Calculated properties

[PBEsol+D3] antifluorite lithium oxide (1 1 1) surface, 13.4 Å film: electron affinity = 0.9 eV
[DFT-PBEsol] rock-salt CsF [Fm-3m], (110) surface, 12.8 Å film: electron affinity = 0.7 eV
[PBEsol+D3] MgCd₂ZnS₄ (0 1 0) surface [Cm], 4.0 Å film: electron affinity = 3.3 eV
[WC] YAlO₃ (yttrium orthoaluminate) [R3̄c], (112̄0) surface, 10.5 Å film: electron affinity = 2.3 eV
[PBE+D4] MgI₂ (magnesium iodide), nanosheet: electron affinity = 2.8 eV
[DFT-PBE] SrMgO₂ (0 0 1) surface [Pnma], 17.1 Å film: electron affinity = 2.8 eV
[DFT-PBEsol] GaInAlN3 [C2/m], (100) surface, 22.5 Å film: electron affinity = 6.4 eV
[LAK] SnSb2Te4 [R-3m], sheet, 1 layer: electron affinity = 4.0 eV
[DFT-PBE] HfSeTe, nanosheet, under +4.8% of biaxial strain in its plane (remark: doubtful): electron affinity = 4.6 eV
[rSCAN] CaO (calcium oxide), thin (001)-oriented layer, about 14 Å thick, with Sr for the outermost Ca: electron affinity = 0.8 eV
[rev-vdW-DF2] Ge3SSeTe [Cm], (010) surface, 8.0 Å film: electron affinity = 4.4 eV
[DFT-PBE] ZrTiO4 [I-4m2], (100) surface, 3.9 Å film: electron affinity = 3.6 eV
[DFT-r2SCAN] WMoS₂Se₂, Bi substitutional on Se (Bi_{Se}) (next to 1 Mo and 2 W) in a sheet, 1 in 12 (remark: doubtful): electron affinity = 5.7 eV
[HSEsol] wurtzite boron phosphide (101̄0) surface, 13.9 Å film: electron affinity = 4.2 eV
[DFT-PBE] B1 yttrium nitride (0 0 1) surface, 7.4 Å film: electron affinity = 2.8 eV
[SCAN] zinc-blende SiGe (1 1 0) surface, 7.9 Å film, hydrogen-capped: electron affinity = 3.3 eV